Calculated properties

| Compound | Space group | Case | Theory | Remark | Result |
|---|---|---|---|---|---|
| hafnon (HfSiO4) | - | La–Ti defect pair (La(Hf)–Ti(Hf)), in its lowest form at each charge | DFT-HSE06 | the supercell may bias an open shell's anisotropy; not checked against measurements | Fermi level above E_V at which the stable charge state changes between +1 and 0, for a hydrostatic volume change of -1.5% 0.276 eV; Fermi level above E_V at which the stable charge state changes between +1 and 0, for a hydrostatic volume change of +1.5% 0.307 eV; CTL (+1/0) referenced to the valence band edge, -2% in-plane biaxial strain on (001) 0.360 eV; CTL (+1/0) referenced to the valence band edge, +2% in-plane biaxial strain on (001) 0.222 eV; (+1/0) charge transition level above the VBM at -1% strain under uniaxial stress along [100], most favorable defect orientation 0.288 eV; (+1/0) charge transition level above the VBM at +1% strain under uniaxial stress along [100], most favorable defect orientation 0.258 eV |
| BN | F-43m, no. 216 | C–Mg defect pair (C(N)–Mg(B)), in its lowest form at each charge | DFT-HSE06 | not checked against measurements | Fermi level above E_V at which the stable charge state changes between +1 and 0, for a hydrostatic volume change of -1.5% 0.019 eV; Fermi level above E_V at which the stable charge state changes between +1 and 0, for a hydrostatic volume change of +1.5% 0.088 eV; charge transition level ε(+1/0) relative to the VBM at +2% biaxial strain in the (001) plane, most favorable defect orientation 0.120 eV; (+1/0) charge transition level above the VBM at -1% strain under uniaxial stress along [110], most favorable defect orientation 0.074 eV; (+1/0) charge transition level above the VBM at +1% strain under uniaxial stress along [110], most favorable defect orientation 0.091 eV |
| CdTe | - | Cl–vacancy defect pair (Cl(Te)–V(Cd)), in its lowest form at each charge | DFT-HSE06 | not checked against measurements | Fermi level above E_V at which the stable charge state changes between +1 and -1, for a hydrostatic volume change of -1.5% 0.278 eV; Fermi level above E_V at which the stable charge state changes between +1 and -1, for a hydrostatic volume change of +1.5% 0.374 eV; charge transition level ε(+1/-1) relative to the VBM at -2% biaxial strain in the (001) plane, most favorable defect orientation 0.280 eV; charge transition level ε(+1/-1) relative to the VBM at +2% biaxial strain in the (001) plane, most favorable defect orientation 0.305 eV; (+1/-1) charge transition level above the VBM at -1% strain under uniaxial stress along [110], most favorable defect orientation 0.296 eV; (+1/-1) charge transition level above the VBM at +1% strain under uniaxial stress along [110], most favorable defect orientation 0.319 eV |
| Ge | - | In–S defect pair (In(Ge)–S(Ge)), in its lowest form at each charge | DFT-HSE06 | - | Fermi level above E_V at which the stable charge state changes between +1 and 0, for a hydrostatic volume change of -1.5% 0.518 eV; Fermi level above E_V at which the stable charge state changes between +1 and 0, for a hydrostatic volume change of +1.5% 0.478 eV; charge transition level ε(+1/0) relative to the VBM at -2% biaxial strain in the (001) plane, most favorable defect orientation 0.394 eV; charge transition level ε(+1/0) relative to the VBM at +2% biaxial strain in the (001) plane, most favorable defect orientation 0.268 eV; (+1/0) charge transition level above the VBM at -1% strain under uniaxial stress along [110], most favorable defect orientation 0.419 eV; (+1/0) charge transition level above the VBM at +1% strain under uniaxial stress along [110], most favorable defect orientation 0.421 eV |
| CaF2 | Fm-3m | La on Ca's site next to a vacancy of Ca, in its lowest form at each charge | DFT-HSE06 | the supercell may bias an open shell's anisotropy; not checked against measurements | Fermi level above E_V at which the stable charge state changes between 0 and -1, for a hydrostatic volume change of -1.5% 1.486 eV; Fermi level above E_V at which the stable charge state changes between 0 and -1, for a hydrostatic volume change of +1.5% 1.405 eV; charge transition level ε(0/-1) relative to the VBM at -2% biaxial strain in the (001) plane, most favorable defect orientation 1.468 eV; charge transition level ε(0/-1) relative to the VBM at +2% biaxial strain in the (001) plane, most favorable defect orientation 1.316 eV; (0/-1) charge transition level above the VBM at -1% strain under uniaxial stress along [110], most favorable defect orientation 1.443 eV; (0/-1) charge transition level above the VBM at +1% strain under uniaxial stress along [110], most favorable defect orientation 1.437 eV |
| AlN | - | Hf–Hf defect pair (Hf(Al)–Hf(Al)), in its lowest form at each charge | DFT-HSE06 | the spin is unsure; not checked against measurements | Fermi level above E_V at which the stable charge state changes between 0 and -1, for a hydrostatic volume change of -1.5% 5.030 eV; Fermi level above E_V at which the stable charge state changes between 0 and -1, for a hydrostatic volume change of +1.5% 4.955 eV; CTL (0/-1) referenced to the valence band edge, +2% in-plane biaxial strain on (001) 4.708 eV; (0/-1) charge transition level above the VBM at -1% strain under uniaxial stress along [100], most favorable defect orientation 5.070 eV; (0/-1) charge transition level above the VBM at +1% strain under uniaxial stress along [100], most favorable defect orientation 4.957 eV |
| beta-Si3N4 | P63/m, no. 176 | Hf–Hf defect pair (Hf(Si)–Hf(Si)), in its lowest form at each charge | DFT-HSE06 | the supercell may bias an open shell's anisotropy; not checked against measurements | Fermi level above E_V at which the stable charge state changes between -1 and -2, for a hydrostatic volume change of -1.5% 4.756 eV; CTL (-1/-2) referenced to the valence band edge, -2% in-plane biaxial strain on (001) 4.765 eV; (-1/-2) charge transition level above the VBM at -1% strain under uniaxial stress along [100], most favorable defect orientation 4.772 eV; (-1/-2) charge transition level above the VBM at +1% strain under uniaxial stress along [100], most favorable defect orientation 4.782 eV |
| GaAs | - | Ag-for-Ga substitution (Ag(Ga)), in its lowest form at each charge | DFT-HSE06 | - | Fermi level above E_V at which the stable charge state changes between 0 and -1, for a hydrostatic volume change of -1.5% 0.274 eV; Fermi level above E_V at which the stable charge state changes between 0 and -1, for a hydrostatic volume change of +1.5% 0.270 eV; charge transition level ε(0/-1) relative to the VBM at -2% biaxial strain in the (001) plane, most favorable defect orientation 0.264 eV; charge transition level ε(0/-1) relative to the VBM at +2% biaxial strain in the (001) plane, most favorable defect orientation 0.097 eV; (0/-1) charge transition level above the VBM at -1% strain under uniaxial stress along [110], most favorable defect orientation 0.192 eV |
| zinc blende ZnS | - | Ag-for-Zn substitution (Ag(Zn)), in its lowest form at each charge | DFT-HSE06 | not checked against measurements | Fermi level above E_V at which the stable charge state changes between 0 and -1, for a hydrostatic volume change of -1.5% 0.603 eV; Fermi level above E_V at which the stable charge state changes between 0 and -1, for a hydrostatic volume change of +1.5% 0.592 eV; charge transition level ε(0/-1) relative to the VBM at -2% biaxial strain in the (001) plane, most favorable defect orientation 0.601 eV; charge transition level ε(0/-1) relative to the VBM at +2% biaxial strain in the (001) plane, most favorable defect orientation 0.596 eV; (0/-1) charge transition level above the VBM at -1% strain under uniaxial stress along [110], most favorable defect orientation 0.589 eV; (0/-1) charge transition level above the VBM at +1% strain under uniaxial stress along [110], most favorable defect orientation 0.599 eV |
| C | Fd-3m, no. 227 | B–C defect pair (B(C)–C(i)), in its lowest form at each charge | DFT-HSE06 | - | Fermi level above E_V at which the stable charge state changes between +1 and 0, for a hydrostatic volume change of -1.5% 1.243 eV; Fermi level above E_V at which the stable charge state changes between +1 and 0, for a hydrostatic volume change of +1.5% 1.203 eV; charge transition level ε(+1/0) relative to the VBM at -2% biaxial strain in the (001) plane, most favorable defect orientation 1.100 eV; charge transition level ε(+1/0) relative to the VBM at +2% biaxial strain in the (001) plane, most favorable defect orientation 0.844 eV; (+1/0) charge transition level above the VBM at -1% strain under uniaxial stress along [110], most favorable defect orientation 1.210 eV; (+1/0) charge transition level above the VBM at +1% strain under uniaxial stress along [110], most favorable defect orientation 1.017 eV |
| C-type Y2O3 | - | Co-for-Y substitution (Co(Y)), in its lowest form at each charge | DFT-HSE06 | the supercell may bias an open shell's anisotropy; not checked against measurements | Fermi level above E_V at which the stable charge state changes between 0 and -1, for a hydrostatic volume change of -1.5% 2.208 eV; Fermi level above E_V at which the stable charge state changes between 0 and -1, for a hydrostatic volume change of +1.5% 2.018 eV; charge transition level ε(0/-1) relative to the VBM at -2% biaxial strain in the (001) plane, most favorable defect orientation 2.231 eV; charge transition level ε(0/-1) relative to the VBM at +2% biaxial strain in the (001) plane, most favorable defect orientation 1.956 eV; (0/-1) charge transition level above the VBM at -1% strain under uniaxial stress along [110], most favorable defect orientation 2.142 eV; (0/-1) charge transition level above the VBM at +1% strain under uniaxial stress along [110], most favorable defect orientation 2.086 eV |
| β-Ga2O3 | C2/m | Ca on Ga's site next to Cl on O's site, in its lowest form at each charge | DFT-HSE06 | the supercell may bias an open shell's anisotropy; its two charges lie on unlike sites or axes; not checked against measurements | Fermi level above E_V at which the stable charge state changes between +2 and +1, for a hydrostatic volume change of -1.5% 0.380 eV; Fermi level above E_V at which the stable charge state changes between +2 and +1, for a hydrostatic volume change of +1.5% 0.270 eV; CTL (+2/+1) referenced to the valence band edge, -2% in-plane biaxial strain on (001) 0.293 eV; CTL (+2/+1) referenced to the valence band edge, +2% in-plane biaxial strain on (001) 0.334 eV; (+2/+1) charge transition level above the VBM at -1% strain under uniaxial stress along [100] 0.316 eV; (+2/+1) charge transition level above the VBM at +1% strain under uniaxial stress along [100] 0.326 eV |
| rutile SnO2 | P42/mnm | Ga on Sn's site next to Ta on Sn's site, in its lowest form at each charge | DFT-HSE06 | the supercell may bias an open shell's anisotropy; not checked against measurements | Fermi level above E_V at which the stable charge state changes between +1 and 0, for a hydrostatic volume change of -1.5% 0.314 eV; Fermi level above E_V at which the stable charge state changes between +1 and 0, for a hydrostatic volume change of +1.5% 0.366 eV; CTL (+1/0) referenced to the valence band edge, -2% in-plane biaxial strain on (001) 0.312 eV; CTL (+1/0) referenced to the valence band edge, +2% in-plane biaxial strain on (001) 0.377 eV; (+1/0) charge transition level above the VBM at -1% strain under uniaxial stress along [100] 0.340 eV; (+1/0) charge transition level above the VBM at +1% strain under uniaxial stress along [100] 0.346 eV |
| Si | - | In–Te defect pair (In(Si)–Te(Si)), in its lowest form at each charge | DFT-HSE06 | - | Fermi level above E_V at which the stable charge state changes between +1 and 0, for a hydrostatic volume change of -1.5% 1.042 eV; Fermi level above E_V at which the stable charge state changes between +1 and 0, for a hydrostatic volume change of +1.5% 1.070 eV; (+1/0) charge transition level above the VBM at -1% strain under uniaxial stress along [110], most favorable defect orientation 0.959 eV; (+1/0) charge transition level above the VBM at +1% strain under uniaxial stress along [110], most favorable defect orientation 0.992 eV |
| GaP | - | S–H defect pair (S(P)–H(i)), in its lowest form at each charge | DFT-HSE06 | the pair may not be bound; not checked against measurements | Fermi level above E_V at which the stable charge state changes between +2 and 0, for a hydrostatic volume change of -1.5% 0.597 eV; Fermi level above E_V at which the stable charge state changes between +2 and 0, for a hydrostatic volume change of +1.5% 0.669 eV; charge transition level ε(+2/0) relative to the VBM at -2% biaxial strain in the (001) plane, most favorable defect orientation 0.508 eV; charge transition level ε(+2/0) relative to the VBM at +2% biaxial strain in the (001) plane, most favorable defect orientation 0.559 eV; (+2/0) charge transition level above the VBM at -1% strain under uniaxial stress along [110], most favorable defect orientation 0.565 eV; (+2/0) charge transition level above the VBM at +1% strain under uniaxial stress along [110], most favorable defect orientation 0.620 eV |
| ZnO | - | Ag–vacancy defect pair (Ag(Zn)–V(Zn)), in its lowest form at each charge | DFT-HSE06 | not checked against measurements | Fermi level above E_V at which the stable charge state changes between -1 and -2, for a hydrostatic volume change of -1.5% 1.265 eV; Fermi level above E_V at which the stable charge state changes between -1 and -2, for a hydrostatic volume change of +1.5% 1.161 eV; CTL (-1/-2) referenced to the valence band edge, -2% in-plane biaxial strain on (001) 1.289 eV; CTL (-1/-2) referenced to the valence band edge, +2% in-plane biaxial strain on (001) 1.140 eV; (-1/-2) charge transition level above the VBM at -1% strain under uniaxial stress along [100], most favorable defect orientation 1.215 eV; (-1/-2) charge transition level above the VBM at +1% strain under uniaxial stress along [100], most favorable defect orientation 1.203 eV |
| baddeleyite-type HfO2 | - | Ti–Y defect pair (Ti(Hf)–Y(Hf)), in its lowest form at each charge | DFT-HSE06 | the pair may not be bound; the supercell may bias an open shell's anisotropy; not checked against measurements | Fermi level above E_V at which the stable charge state changes between -1 and -2, for a hydrostatic volume change of -1.5% 4.133 eV; Fermi level above E_V at which the stable charge state changes between -1 and -2, for a hydrostatic volume change of +1.5% 3.999 eV; CTL (-1/-2) referenced to the valence band edge, -2% in-plane biaxial strain on (001) 4.321 eV; CTL (-1/-2) referenced to the valence band edge, +2% in-plane biaxial strain on (001) 3.862 eV; (-1/-2) charge transition level above the VBM at -1% strain under uniaxial stress along [100] 4.113 eV; (-1/-2) charge transition level above the VBM at +1% strain under uniaxial stress along [100] 3.998 eV |
| 4H-SiC | - | As–C defect pair (As(Si)–C(i)), in its lowest form at each charge | DFT-HSE06 | the spin is unsure; the pair may not be bound; its two charges lie on unlike sites or axes; not checked against measurements | Fermi level above E_V at which the stable charge state changes between +1 and 0, for a hydrostatic volume change of -1.5% 1.659 eV; Fermi level above E_V at which the stable charge state changes between +1 and 0, for a hydrostatic volume change of +1.5% 1.717 eV; CTL (+1/0) referenced to the valence band edge, -2% in-plane biaxial strain on (001) 1.703 eV; CTL (+1/0) referenced to the valence band edge, +2% in-plane biaxial strain on (001) 1.472 eV; (+1/0) charge transition level above the VBM at -1% strain under uniaxial stress along [100], most favorable defect orientation 1.593 eV; (+1/0) charge transition level above the VBM at +1% strain under uniaxial stress along [100], most favorable defect orientation 1.601 eV |
| α-Al2O3 | R-3c, no. 167 | Ca–N defect pair (Ca(Al)–N(O)), in its lowest form at each charge | DFT-HSE06 | the pair may not be bound; the supercell may bias an open shell's anisotropy; not checked against measurements | Fermi level above E_V at which the stable charge state changes between -1 and -2, for a hydrostatic volume change of -1.5% 4.215 eV; Fermi level above E_V at which the stable charge state changes between -1 and -2, for a hydrostatic volume change of +1.5% 4.116 eV; CTL (-1/-2) referenced to the valence band edge, -2% in-plane biaxial strain on (001) 4.246 eV; CTL (-1/-2) referenced to the valence band edge, +2% in-plane biaxial strain on (001) 3.882 eV; (-1/-2) charge transition level above the VBM at -1% strain under uniaxial stress along [100], most favorable defect orientation 4.174 eV; (-1/-2) charge transition level above the VBM at +1% strain under uniaxial stress along [100], most favorable defect orientation 4.111 eV |
| InP | - | Ta-for-In substitution (Ta(In)), in its lowest form at each charge | DFT-HSE06 | - | Fermi level above E_V at which the stable charge state changes between +1 and 0, for a hydrostatic volume change of -1.5% 0.928 eV; Fermi level above E_V at which the stable charge state changes between +1 and 0, for a hydrostatic volume change of +1.5% 0.946 eV; charge transition level ε(+1/0) relative to the VBM at -2% biaxial strain in the (001) plane, most favorable defect orientation 0.885 eV; charge transition level ε(+1/0) relative to the VBM at +2% biaxial strain in the (001) plane, most favorable defect orientation 0.848 eV; (+1/0) charge transition level above the VBM at -1% strain under uniaxial stress along [110], most favorable defect orientation 0.891 eV; (+1/0) charge transition level above the VBM at +1% strain under uniaxial stress along [110], most favorable defect orientation 0.913 eV |
| monoclinic ZrO2 | P21/c, no. 14 | Nb–Sr defect pair (Nb(Zr)–Sr(Zr)), in its lowest form at each charge | DFT-HSE06 | the pair may not be bound; the supercell may bias an open shell's anisotropy; not checked against measurements | Fermi level above E_V at which the stable charge state changes between -2 and -3, for a hydrostatic volume change of -1.5% 4.986 eV; Fermi level above E_V at which the stable charge state changes between -2 and -3, for a hydrostatic volume change of +1.5% 4.819 eV; CTL (-2/-3) referenced to the valence band edge, +2% in-plane biaxial strain on (001) 4.736 eV; (-2/-3) charge transition level above the VBM at -1% strain under uniaxial stress along [100] 4.949 eV; (-2/-3) charge transition level above the VBM at +1% strain under uniaxial stress along [100] 4.840 eV |
| MgO | Fm-3m | Sc on Mg's site next to Ti on Mg's site, in its lowest form at each charge | DFT-HSE06 | the pair may not be bound; the supercell may bias an open shell's anisotropy; not checked against measurements | Fermi level above E_V at which the stable charge state changes between +2 and +1, for a hydrostatic volume change of -1.5% 4.325 eV; Fermi level above E_V at which the stable charge state changes between +2 and +1, for a hydrostatic volume change of +1.5% 4.343 eV; charge transition level ε(+2/+1) relative to the VBM at -2% biaxial strain in the (001) plane, most favorable defect orientation 4.289 eV; charge transition level ε(+2/+1) relative to the VBM at +2% biaxial strain in the (001) plane, most favorable defect orientation 4.356 eV; (+2/+1) charge transition level above the VBM at -1% strain under uniaxial stress along [110], most favorable defect orientation 4.280 eV; (+2/+1) charge transition level above the VBM at +1% strain under uniaxial stress along [110], most favorable defect orientation 4.287 eV |
| bixbyite In2O3 | - | Mg–Sn defect pair (Mg(In)–Sn(In)), in its lowest form at each charge | DFT-HSE06 | the supercell may bias an open shell's anisotropy; not checked against measurements | Fermi level above E_V at which the stable charge state changes between +1 and 0, for a hydrostatic volume change of -1.5% 0.501 eV; Fermi level above E_V at which the stable charge state changes between +1 and 0, for a hydrostatic volume change of +1.5% 0.522 eV; charge transition level ε(+1/0) relative to the VBM at -2% biaxial strain in the (001) plane, most favorable defect orientation 0.582 eV; charge transition level ε(+1/0) relative to the VBM at +2% biaxial strain in the (001) plane, most favorable defect orientation 0.542 eV; (+1/0) charge transition level above the VBM at -1% strain under uniaxial stress along [110], most favorable defect orientation 0.535 eV; (+1/0) charge transition level above the VBM at +1% strain under uniaxial stress along [110], most favorable defect orientation 0.524 eV |
| hexagonal La2O3 | P-3m1, no. 164 | Hf–Zr defect pair (Hf(La)–Zr(La)), in its lowest form at each charge | DFT-HSE06 | the supercell may bias an open shell's anisotropy; not checked against measurements | Fermi level above E_V at which the stable charge state changes between 0 and -1, for a hydrostatic volume change of -1.5% 4.977 eV; Fermi level above E_V at which the stable charge state changes between 0 and -1, for a hydrostatic volume change of +1.5% 5.052 eV; CTL (0/-1) referenced to the valence band edge, -2% in-plane biaxial strain on (001) 5.001 eV; CTL (0/-1) referenced to the valence band edge, +2% in-plane biaxial strain on (001) 4.900 eV; (0/-1) charge transition level above the VBM at -1% strain under uniaxial stress along [100], most favorable defect orientation 4.979 eV; (0/-1) charge transition level above the VBM at +1% strain under uniaxial stress along [100], most favorable defect orientation 4.985 eV |